Simulation summary

Q: What does RPBE give for an ordered alloy with Fe substituting for 1 of 16 Mo atoms in Mo (Im-3m) (Mo15Fe cell in Pm-3m, no net charge, uniaxial-stress tension in [100], other stress components zero) (remark: not checked against measurements; earlier instabilities weren't tested)?
A: The ideal tensile strength (first peak of the true stress) is 24.2 GPa, the engineering tensile strain at the peak stress is 12.5 % and the change in the ideal tensile strength from the pure host's is -11.7 %.

Q: What does r2SCAN give for an In atom (bonded to 5 O; to 4 O without the defect; 3.17 Å from the defect) at an O vacancy (charge +2; the missing O was bonded to 2 In and 1 Zn; nearest metals In at 2.1 Å, Zn at 2.4 Å, In at 3.0 Å, Zn at 3.0 Å and In at 3.2 Å) in In-Zn-O in the amorphous phase (In:Zn at. ratio 2:1) (remark: not checked against measurements; a learned potential made the glass; includes a lasting rearrangement of the glass; without the cell's charged background, about 0.2 eV higher per unit of positive charge; with the core hole its sign may differ)?
A: The initial-state In 1s binding-energy shift (relative to its element's mean in the defect-free film) is 0.20 eV and the initial-state In 1s binding-energy shift (relative to the same atom without the defect) is -0.45 eV.

Task: estimate the r2SCAN result for a freestanding 0.68-nm-thick (11-20)-oriented thin film of Ru (P63/mmc) (5-atomic-layer slab, ordered H adsorption on the top side at a coverage of 5 × 10¹⁴ atoms/cm², conduction along [1-100] at 300 K) (remark: not checked against measurements; magnetic here, unlike the bulk, perhaps spuriously; functionals differ widely on its moments).
Answer: ballistic conductance per width 5.83 G₀/nm, ballistic conductance per cross-sectional area 0.667 ×10¹⁵ S/m², ratio to the bulk's ballistic conductance per area 0.474, ratio to the bulk's conductivity (at the same constant relaxation time) 0.143, share of the ballistic conductance in the majority spin channel 46 % and ratio to the clean film's ballistic conductance (along the same crystal direction) 0.961

Q: What does HSE06-D3(BJ)//r2SCAN+rVV10 give for the reaction O-Ni(C5H5)* + H2 → O-NiH* + CpH (co-reactant's ligand exchange; following O-H* + NiCp2 → O-Ni(C5H5)* + CpH; the grafted Ni is bonded to one O of the surface) on OH-terminated α-cristobalite SiO2(101), 4.9 single SiOH/nm² (1.63 nm² supercell) (remark: not checked against measurements)?
A: The adsorption energy before reaction (negative if bound) is -0.10 eV, the reaction energy (from the separated reactants to the separated products) is 1.44 eV, the reaction energy (from the separated reactants to the separated products, at the best site found) is 1.35 eV, the reaction energy (from the separated reactants to the adsorbed products, before desorption) is 0.40 eV and the desorption energy of the gaseous product is 1.05 eV.

Q: What does harmonic transition-state theory on optB88-vdW//rev-vdW-DF2 give for *SiCl2CH2CHCH2 → *SiClCH2CHCH2 + *Cl on the Co/Si-terminated CoSi2(110) facet (remark: the same calculation in rev-vdW-DF2 missed its lab check on barriers; the surface itself rearranges)?
A: The log10 of the backward rate constant in s⁻¹ (300 °C, per site at unit coverages) is 12.7.

Task: estimate the HSE06 result for a Ge vacancy neighboring a H interstitial defect (V_{Ge}–H_{i}) in hexagonal GeO2 (charge 0, spin 1/2, about C1 symmetry, nucleus: H with 1 O at 0.97 Å, part of the defect, 2.2 Å from the atom with the most spin).
Answer: principal ¹H hyperfine value (smallest in size) -5.14 MHz, principal ¹H hyperfine value (middle in size) -6.25 MHz and principal ¹H hyperfine value (largest in size) 12.4 MHz

Q: What does harmonic transition-state theory on r2SCAN+rVV10//rev-vdW-DF2 give for the reaction Ni(iPr-dad)* → Ni* + iPr-dad* on Ni/Si-terminated NiSi(111) (iPr-dad: 1,4-diisopropyl-1,4-diazabutadiene) (remark: the same calculation in rev-vdW-DF2 missed its lab check on barriers; the saddle has no imaginary mode on a rigid slab)?
A: The log10 of the forward rate constant in s⁻¹ (200 °C) is 1.6.

Q: What does harmonic transition-state theory on rev-vdW-DF2 give for the reaction Zr(MeCp)* → Zr* + (MeCp)* on Al-terminated D023-ZrAl3(110) (remark: this method missed its lab check on barriers)?
A: The log10 of the forward rate constant in s⁻¹ (200 °C) is -11.9, the log10 of the forward rate constant in s⁻¹ (300 °C) is -7.7, the log10 of the forward rate constant in s⁻¹ (400 °C) is -4.8 and the log10 of the backward rate constant in s⁻¹ (300 °C, per site at unit coverages) is 8.9.

Q: What does HSE06 on r2SCAN+rVV10 geometries give for antipolar orthorhombic Pbca Hf0.5Zr0.5O2 with cation fractions of 3.12% silicon and 3.12% cerium (fully relaxed Hf15Zr15SiCeO64 supercell, one special quasi-random structure) (remark: not checked against measurements)?
A: The energy relative to the polar Pca21 phase is 9.2 meV per formula unit.

Task: estimate the r2SCAN result for a V_O–F complex near the Al2O3/4H-SiC(0001) interface (depth 0.8 Å from interface 1 into amorphous Al2O3, 4H-SiC Si face (0001)) (remark: one site in one model; not checked against measurements).
Answer: binding energy (positive if bound) relative to a free F atom (charge +1 before and after) 6.93 eV

Task: estimate the HSE06 result for a Mg substitutional on B neighboring a Si substitutional on B (MgB–SiB) in BN (F-43m) (lowest-energy structure taken separately for each charge) (remark: not checked against measurements).
Answer: relaxation volume (charge 0) 16.5 Å³, slope of the formation energy with tensile biaxial strain in the (001) plane (charge 0, minimum over orientations) -662 meV/%, slope of the formation energy with tensile biaxial strain in the (001) plane (charge 0, maximum over orientations) -626 meV/%, slope of the formation energy with tensile strain under uniaxial stress along [110] (charge 0, minimum over orientations) -353 meV/% and slope of the formation energy with tensile strain under uniaxial stress along [110] (charge 0, maximum over orientations) -301 meV/%

Q: What does r2SCAN on HSE06 geometries give for Ti on Hf's site next to interstitial N in monoclinic HfO2 (P21/c) (charge 0, spin 1/2, about C1 symmetry, nucleus: Hf with 7 O at 2.05 to 2.54 Å and 1 N at 2.45 Å, 2.45 Å from the atom with the most spin) (remark: this charge is never the stable one)?
A: The net spin on the atom (in its Voronoi cell) is 0.018 electrons.

Q: What does rev-vdW-DF2//r2SCAN+rVV10 give for the reaction H* + H* → H2(g) (recombinative desorption) at two bonded surface atoms (Al-H and As-H) on otherwise clean GaAs(110) (1.35 nm² cell) (remark: r2SCAN+rVV10 missed its lab check on barriers; a higher saddle may lie on the way)?
A: The activation barrier is 1.15 eV and the reverse barrier (from the adsorbed products) is 1.04 eV.

Task: estimate the PBEsol + harmonic transition-state theory on rescaled RPBE geometries and vibrations result for Cl_{i} diffusion in Fe (Im-3m) (ferromagnetic, HCl and H2 partial pressures of 1 bar each, assuming a dilute solution and no compound formation) (remark: not checked against measurements; the small cell strains the interstitial, raising its energy; the small cell strains the saddle, raising its energy).
Answer: log10 of the permeability in atoms/(m s) (100 °C) -58.9, log10 of the permeability in atoms/(m s) (400 °C) -25.0 and log10 of the permeability in atoms/(m s) (800 °C) -9.2

Task: estimate the HISS result for H interstitial near the Ge(001) interface with SiO2 (5.6 Å from interface 2 in a-SiO2, bonded to 1 O for q = +1 and to 1 Si for q = -1) (remark: one site in one model; its depth differs with its charge; the same calculation in HSE06 missed its lab check).
Answer: effective correlation energy U (charge 0) -1.91 eV

Task: estimate the harmonic transition-state theory on RPBE//rev-vdW-DF2 result for the reaction SiH3CH3* → SiH2CH3* + H* on Ni-terminated δ-Ni2Si(100) (axes b < a < c) precovered with 5.7 CO per nm² (1.05 nm² cell) (remark: the layer rearranges into a higher form than its reference, and a lower one may exist; no saddle was found on the path).
Answer: log10 of the forward rate constant in s⁻¹ (200 °C) 11.6, log10 of the forward rate constant in s⁻¹ (300 °C) 11.9, log10 of the forward rate constant in s⁻¹ (400 °C) 12.2, log10 of the backward rate constant in s⁻¹ (300 °C, per site at unit coverages) 13.1 and log10 of the reaction probability per collision from the gas (300 °C, if the layer doesn't block it) -1.1

Task: estimate the r2SCAN+rVV10 result for the ligand transfer F* + HCOOH → HCOO* + HF, which hands HCOO to a top Zr atom (originally bonded to 6 F) on β-phase ZrF4(100) (1.54 nm² supercell).
Answer: zero-point correction to the adsorption energy before reaction 0.08 eV

Task: estimate the LAK on r2SCAN geometries result for a Zn atom (neighbours O at 1.94, 1.99 and 2.02 Å; H at 1.58 Å; nearest metal In at 2.95 Å; 1.58 Å from the defect) at an O vacancy holding one H (charge 0; as H on metal; the missing O was bonded to 2 In and 2 Zn; nearest metals In at 1.7 Å, In at 2.1 Å, Zn at 2.5 Å, Zn at 2.7 Å and Zn at 2.9 Å) in amorphous In-Ga-Zn-O (In:Ga:Zn = 5:1:6) (remark: a learned potential made the glass; it may ionize in a larger cell; this form is never the stable one in HSE06).
Answer: net s spin on the atom (in its PAW sphere) 0.016 electrons, net p spin on the atom (in its PAW sphere) 0.016 electrons and net d spin on the atom (in its PAW sphere) 0.002 electrons

Task: estimate the LAK ΔSCF on r2SCAN geometries result for an In atom (neighbours O at 2.07, 2.10, 2.17, 2.17 and 2.41 Å; nearest metal Zn at 3.06 Å; 2.32 Å from the defect) at an O vacancy (charge +2; the missing O was bonded to 2 In and 1 Ga; nearest metals Ga at 2.1 Å, In at 2.3 Å, In at 3.2 Å, In at 3.2 Å and Zn at 4.0 Å) in low-density a-InGaZnO4 (ρ = 4.75 g/cm³) (remark: not checked against measurements; a learned potential made the glass; includes a lasting rearrangement of the glass; without the cell's charged background, about 0.2 eV higher per unit of positive charge).
Answer: core-level In 3d binding-energy shift (relative to its element's mean in the defect-free film) 0.47 eV

Q: What does ωB97X-D3(BJ) give for gaseous MnCp(CO)2(PH3) (name: dicarbonyl(cyclopentadienyl)(phosphine)manganese)?
A: The Cp-Mn-P angle is 123 degrees.

Task: estimate the B2GP-PLYP-D3(BJ)//ωB97X-D3(BJ) result for the gas-phase dissociation Mn(SiH3)(CO)5 → Mn(SiH3)(CO)4 + CO (remark: not checked against measurements).
Answer: bond dissociation energy at 0 K 2.39 eV

Q: What does HSE06 ΔSCF on r2SCAN+rVV10 geometries give for an In atom (in C2H6InO; bonded to O and C, and to 2 O of the surface) of the adsorbed product of the step O-InEt2* + H2O → O-InEt(OH)* + C2H6 (earlier: InEt3 binds at O-H and loses Et as C2H6) on hydroxylated (0001) slab of wurtzite ZnO (bridging OH: 5.6 nm⁻²) (adsorbed at an areal density of 0.92/nm²) (remark: its lab check passed, but had no case like this; the slab has an unscreened polarization field; the slab's own field lowers the top's lines by roughly 0.2 eV against the substrate's; its calibration, in a metal, may not carry over; the product may have lower forms)?
A: The core-level In 3d5/2 binding energy (from the vacuum level of the adsorbate-free surface, calibrated to one measured line) is 447.80 eV.

Task: estimate the r2SCAN+rVV10 result for antipolar orthorhombic (Pbca) Hf0.75Zr0.25O2 with Sr on 6.25% of the cation sites and compensating vacancies on 3.12% of the O sites (stress-free, one quasi-random Hf23Zr7Sr2O62 cell) (remark: not checked against measurements).
Answer: computed band gap (counting any defect levels) 4.42 eV

Task: estimate the LAK on r2SCAN geometries result for an O atom (bonded to 3 Ga at 1.83 to 2.01 Å) (the 5th highest in coupling of 5 such) in amorphous Ga2O3 (a-Ga2O3) (defect-free, melt-quenched sample 6) (remark: such values missed their lab check; a learned potential made the glass).
Answer: quadrupole coupling C_Q of ¹⁷O 4.31 MHz